When substitutional Eu on the Sr site (Eu_Sr) in hexagonal SrPtCu4 (space group No. 187) (sublattice concentration 1/6) is calculated with PET-OMat-S (machine-learned potential), the substitution energy is -0.42 eV.
When a neutral Ni-site vacancy (V_Ni) in tetragonal CaNi2Ga2 (space group No. 139) (25-atom cell, μi = μi(pure element)) is calculated with r2SCAN, the defect formation energy is 0.83 eV.
When the (11-20) face of rhombohedral RuNi2Cu (space group No. 160) (5.1 Å thin film) is calculated with BLYP, the density of states within about 0.2 eV of the Fermi energy is 1.642 states/eV per atom, the DOS spin polarization near EF is -34.92 % and the max. atomic spin moment ms is 0.636 μB.
When the (11-20) face of hexagonal AlTiSiN (space group No. 186) (7.1 Å thin film) is calculated with r2SCAN, the theoretical energy band gap is 0.00 eV.
When the (11-20) face of trigonal CdZn2Se2Te (space group No. 156) (8.4 Å thin film) is calculated with HISS+SOC, the theoretical direct gap Eg,dir is 2.694 eV.
We ran r²SCAN-L on substitutional Br on the S site (Br_S) in monoclinic Cu2CdSiS2Se2 (space group No. 5) (sublattice concentration 1/8) and found that its theoretical largest energy gap near the Fermi level is 0.720 eV and its theoretical HOMO-LUMO energy gap ΔEHL is 0.000 eV.
When a neutral Sn-site vacancy (V_Sn) (site 2 of 2) in trigonal Sn2Pt2S3Se5 (space group No. 156) (48-atom cell, μi = μi(pure element)) is calculated with PET-MAD-S 1.6 (machine-learned potential) (remark: doubtful: it includes the strain energy of another functional's geometry), the defect formation energy is 4.37 eV.
When monoclinic InAl3B4As8 (space group No. 8) is calculated with TM, the density of states within about 0.4 eV of the Fermi energy is 0.091 states/eV per atom.
When the (100) face of tetragonal Cs2MoOCl5 (space group No. 107) (3.6 Å thin film) is calculated with r²SCAN+D3(BJ), the net magnetic moment μ is 0.11 μ_B/atom.
When the (100) face of tetragonal LaNbPO (space group No. 129) (6.0 Å thin film) is calculated with HSE06, the theoretical energy band gap is 0.00 eV.
When monoclinic Ti2Nb2Ge7Si (space group No. 5) is calculated with r2SCAN, the density of states within about 0.4 eV of the Fermi energy is 0.334 states/eV per atom.
We ran TM on the (11-20) surface of BaLaNO (space group R3m) (5.7 Å film) and found that its ionization potential is 2.21 eV.
We ran LDA on the neutral O interstitial (O_i) in hexagonal CaPt3B (space group No. 187) (30-atom cell, μi = μi(pure element)) (remark: doubtful: it includes the strain energy of another functional's geometry) and found that its defect formation energy is -1.43 eV.
When substitutional P on the As site (P_As) (site 1 of 3) in triclinic In3Ga2AlAs6 (space group No. 1) (sublattice concentration 1/18) is calculated with HSE06, the substitution energy is 0.01 eV.
We ran EAM (force field) on PtPd2Ni4 (space group R3m) and found that its polycrystalline shear modulus in the Voigt-Reuss-Hill approximation is 53.84 GPa, its modulus of elasticity (Hill average) is 145.4 GPa, its elastic stiffness constant C11 is 251.2 GPa, its elastic stiffness constant C12 is 128.4 GPa, its elastic stiffness constant C13 is 109.3 GPa and its elastic stiffness constant C33 is 265.5 GPa.
When the (11-20) face of rhombohedral In2Al3P3Sb2 (space group No. 160) (8.3 Å thin film) is calculated with r2SCAN, the theoretical energy band gap is 1.21 eV.